Simulation summary

An O atom (of a hydroxyl; neighbours Zn at 1.91 Å (which has 4 O), Zn at 1.99 Å (3 O); H at 0.969 Å; 0.97 Å from the defect) at interstitial H (charge -1; as a hydroxyl; nearest metals Zn at 2.5 Å, Zn at 2.6 Å, Zn at 3.0 Å, Ga at 3.0 Å and Zn at 3.2 Å) in amorphous GaZnO_x (Ga/Zn = 1/1) was studied in r²SCAN (remark: not checked against measurements; a learned potential made the glass; metals trap two of the electrons; without the cell's charged background, about 0.2 eV higher per unit of positive charge; with the core hole its sign may differ), where its initial-state O 1s core-level binding energy shift relative to the O average in the defect-free film equals 0.41 eV and its O 1s BE shift (initial state only, same atom, defective minus pristine) equals 0.56 eV.

An O atom (bonded to 2 In and 2 Zn; 3.26 Å from the defect) at an O vacancy (charge 0; the missing O was bonded to 3 In and 1 Zn; nearest metals Zn at 1.9 Å, In at 1.9 Å, In at 2.1 Å, In at 2.3 Å and Ga at 3.3 Å) in amorphous In-Ga-Zn oxide (In:Ga:Zn = 2:1:3) was studied in r²SCAN (remark: not checked against measurements; a learned potential made the glass; with the core hole its sign may differ), where its initial-state O 1s core-level binding energy shift relative to the O average in the defect-free film equals 0.01 eV and its O 1s BE shift (initial state only, same atom, defective minus pristine) equals 0.01 eV.

Within r²SCAN, an O atom (bonded to 3 In and 1 Zn; 3.48 Å from the defect) at interstitial H (charge +1; as a hydroxyl; nearest metals Zn at 2.6 Å, In at 2.6 Å, Ga at 2.6 Å, In at 2.7 Å and Zn at 2.8 Å) in amorphous InGaZnO4 (remark: not checked against measurements; a learned potential made the glass; includes a lasting rearrangement of the glass; without the cell's charged background, about 0.2 eV higher per unit of positive charge; with the core hole its sign may differ) is found to have an initial-state O 1s core-level binding energy shift relative to the O average in the defect-free film of -0.38 eV and an O 1s BE shift (initial state only, same atom, defective minus pristine) of -0.21 eV.

An O atom (bonded to 2 Ga and 1 Zn; 2.99 Å from the defect) at an O vacancy with one H 3.6 Å away (charge -1; as H on metal; the missing O was bonded to 2 Ga and 1 Zn; the metals nearest to the vacant site are Ga at 1.5 Å, Ga at 1.6 Å, Zn at 2.1 Å, Ga at 3.2 Å and Ga at 3.2 Å) in amorphous GaZnO_x (Ga/Zn = 2/1) was studied in r²SCAN (remark: not checked against measurements; a learned potential made the glass; metals trap two of the electrons; includes a lasting rearrangement of the glass; without the cell's charged background, about 0.2 eV higher per unit of positive charge; with the core hole its sign may differ), where its initial-state O 1s core-level binding energy shift relative to the O average in the defect-free film equals -0.50 eV and its O 1s BE shift (initial state only, same atom, defective minus pristine) equals -0.29 eV.